Computed values

| formula | symmetry | system | theory | remark | result | lab value |
|---|---|---|---|---|---|---|
| WMoS2Se2 | Cm | +1.5% biaxial strain in the (100) plane | r2SCAN+D3(BJ) | doubtful | electron effective mass 0.60 electron masses | - |
| AlIn3N2As2 | Pm | -1.5% uniaxial strain along [100] | PBE+D3(BJ) | - | volume 19.1 Å³ per atom | - |
| Al3PAs2 | P3m1 | +1% biaxial strain in the (0001) plane | HSE06@PBE | - | calculated band gap 2.09 eV | - |
| Ag2Co2Si2O7 | #40 | - | PBE+U | - | largest spin moment on one atom 2.700 μB | - |
| AgCrTe2 | #160 | - | SevenNet-l3i5 (machine-learned potential) | - | volume 26.6 Å³ per atom | - |
| Sn4S6TeSe | #6 | - | DFT-LDA | doubtful: it includes the strain energy of another functional's geometry | formation energy -0.41 eV per atom | - |
| TaNbV2O10 | Pm | - | GGA-PBEsol | - | calculated smallest direct gap 1.795 eV | - |
| NiCoO2 | #166 | - | r2SCAN meta-GGA | - | volume 9.5 Å³ per atom | - |
| Al6P2As3Sb | #8 | +0.8% uniaxial deformation along [001] | GFN1-xTB (tight binding) | - | volume 22.1 Å³ per atom | - |
| KScHf2O6 | #38 | - | r2SCAN meta-GGA | - | volume 13.6 Å³ per atom | - |
| HgO | #154 | [1-100] axis strained by +1.5%, remaining dimensions unchanged | PBE+D3(BJ) | doubtful | static dielectric constant 11.7 | unstrained HgO (red, Pnma): static permittivity 12.6 (298 K, at 100 kHz) |
| LaScNb2O8 | #82 | - | GGA-PBE | doubtful | electron effective mass 2.15 electron masses | - |